{"formula": "reaction Al(CH3CH(CH2)CH3)(EtCp)* → Al(EtCp)* + CH3CH(CH2)CH3* on Al/Co-terminated CoAl(110)", "xc": "harmonic transition-state theory on RPBE//rev-vdW-DF2", "remark": "the program warned about an electronic state", "log10 of the rate constant of the forward reaction in s⁻¹ at 200 °C": -1.0, "log10 of the rate constant of the forward reaction in s⁻¹ at 300 °C": 1.3, "log10 of the rate constant of the forward reaction in s⁻¹ at 400 °C": 2.9}
{"formula": "amorphous In-Ga-Zn oxide (In:Ga:Zn = 3:1:1)", "case": "O atom (neighbours Zn at 1.98 Å (which has 5 O), Zn at 2.12 Å (4 O), In at 2.14 Å (6 O), In at 2.23 Å (5 O); 3.48 Å from the defect) at an O vacancy holding one H (charge +1; as H on metal; the missing O was bonded to 2 In and 1 Zn; nearest metals In at 1.8 Å, Zn at 1.9 Å, In at 2.1 Å, In at 3.3 Å and Zn at 3.4 Å)", "xc": "LAK on r²SCAN geometries", "remark": "such values missed their lab check; a learned potential made the glass; includes a lasting rearrangement of the glass", "¹⁷O QCC (C_Q) [MHz]": 2.30, "quadrupolar asymmetry parameter ηQ": 0.75}
{"formula": "Σ31 (7-32)[11-2] symmetric tilt grain boundary in bcc Mo", "xc": "LAK + Landauer transport", "remark": "the same calculation in r2SCAN missed its lab check", "resistance-area product [fΩ m²]": 0.991, "average reflection probability R [%]": 53.7, "ballistic Landauer conductance per unit area [×10¹⁵ S/m²]": 0.5417}
{"formula": "TiN(111), with a full layer of O in the places of the next N, and H on one O in three", "case": "inhibitor layer of trimethoxy(propyl)silane (bound by Si(nPr)(OMe)3 + H* → SiC5H13O2* + CH4O), 1.62 nm² cell", "xc": "optB88-vdW//r²SCAN+rVV10", "remark": "r2SCAN+rVV10 missed its lab check on layers' densities and losses", "saturation coverage θ_sat (filled until no sites remain or further molecules gain over 0.5 eV less than the first) [molecules per nm²]": 1.8}
{"formula": "amorphous SiO2 with a surface OH density of 4.1 nm⁻²", "case": "etch step (*O)SiF3 + CH2F2(g) → *OCH2F + SiF4(g) (CH2F2 breaking the last Si-O back bond; once the site has reacted with 2 HF), initial d(Si-F) = 1.56, 1.57, 1.57 Å and d(Si-O) = 1.60 Å at the reacting Si, 1.60 Å bond broken, cell area 1.45 nm²", "xc": "HSE06-D3(BJ)//r²SCAN+rVV10 with a CCSD(T) cluster correction", "remark": "not checked against measurements; a better way to the gas may need less; one patch of a glass that a learned potential made; one site of one small amorphous model; the surface is metastable, as it has a lower form", "desorption energy E_des of the volatile product [eV]": 0.33}
{"formula": "thermal ALD Ir on Ir(111) (precursor: IrCp(CO)2, reactant: CH3CH(CH3)OH)", "case": "doses: 10 Pa for 2 s then 100 Pa for 10 s, with 5 s purges", "xc": "a mean-field microkinetic model on RPBE//rev-vdW-DF2 (worse than guessing on published processes)", "remark": "this model missed its lab check; the precursor already loosens a ligand as it lands; the model has no sink for the precursor's carbon, so any that stays limits growth; no growth of Ir; that may be false, as this functional puts deposition too far uphill", "net growth per cycle (GPC) of Ir at 100 °C [atoms/nm²]": 0.00}
{"formula": "a-InGaZnO4 at a low density of 4.75 g/cm³", "case": "O atom (bonded to 2 Ga and 1 Zn at 1.86 to 1.97 Å), pristine, quenched model 1", "xc": "LAK on r²SCAN geometries", "remark": "such values missed their lab check; a learned potential made the glass", "¹⁷O QCC (C_Q) [MHz]": 4.70}
{"formula": "gas-phase dissociative ionization e⁻ + YMe2 → YMe + CH3⁺ + 2 e⁻", "xc": "PBE0-D3(BJ)//ωB97X-D3(BJ)", "remark": "not checked against measurements", "0 K thermochemical limit for the reaction [eV]": 12.53}